Calculations on PbSi(101̄0) surface in P6₃mc (7.7 Å thick film) with PBE yield a work function φ of 4.38 eV. With PBE+D3, we obtain for arsenic replacing tellurium (As_Te) in ordered In₀.₅Ga₀.₅Se₀.₅Te₀.₅ in P6̄m2 (substituted fraction x = 1/8) (remark: doubtful: the moment doesn't fit the electron count, so bands are partly filled on this k-mesh) a calculated energy separation between the highest filled and lowest empty states of 0.000 eV. Calculations on a neutral manganese vacancy (V_Mn) in MnO₄Se in Cmcm (cell size N_atoms = 36) with RPBE (remark: not the ground state) yield a calculated energy separation between the highest filled and lowest empty states of 0.000 eV. Calculations on ordered CdSe₀.₅Te₀.₅(112̄0) surface in R3m (9.1 Å thick film) with PBE yield an average nearest-neighbour interatomic distance of 2.683 Å, a slab thickness d between the centres of the outermost atoms of 7.576 Å and a shortest nearest-neighbor distance of 2.622 Å. Calculations on La₂NbO₇Y in Ama2 with PBE yield a hole effective mass mh* harmonically averaged over directions of 1.616 m0. With HSE06@PBE, we obtain for ordered Si₀.₅Sn₀.₅(101̄0) surface in P6₃mc (H-terminated 11.0 Å slab) a calculated band gap Eg of 1.34 eV. With PBE+D3(BJ), we obtain for an ultrathin sheet of Mo₄ReS₁₀ in Cm (2L) an electronic DOS in a window of about ±0.2 eV centered on the Fermi energy of 0.370 states/eV per atom. With optB88-vdW, we obtain for a sheet of GeBiSbTe4 in R3m (2 layers) (remark: doubtful: it includes the strain energy of another functional's geometry) a cleaving energy of 0.45 J/m2. Calculations on ordered Sn₀.₂₅Si₀.₇₅(112̄0) surface in P3m1 (H-terminated 8.1 Å slab) with PBE yield an ionization energy of 4.78 eV. With PBE+D3(BJ), we obtain for an ultrathin sheet of ordered GeAs₀.₅P₀.₅ in Cm (number of layers: 1) (remark: doubtful) an ionization energy of 5.29 eV. With PBE, we obtain for a neutral Si vacancy (5-fold site) in BaIn4Si3 in P4/mmm (32-atom cell, from the pure elements) a ΔEf of -0.14 eV. With PBE, we obtain for an ultrathin sheet of ordered TaSn₂S₅Te₀.₅Se₀.₅ an electronic DOS in a window of about ±0.4 eV centered on the Fermi energy of 0.217 states/eV per atom.